Formula & Symmetry & System & Functional & E_f [eV atom⁻¹] \\
\hline
NbVNi6 & P-6m2 & - & r2SCAN & -0.22 \\
Hf2ZrS2Se4 & C2/m & sheet, 1 layer & MACE-MPA-0+D3(BJ) (machine-learned potential) & -1.37 \\
InAl2Ga3PAs5 & Cm & - & PBEsol & -0.34 \\
Zr3NbTi2Ge4 & Amm2 & - & PBEsol & -0.79 \\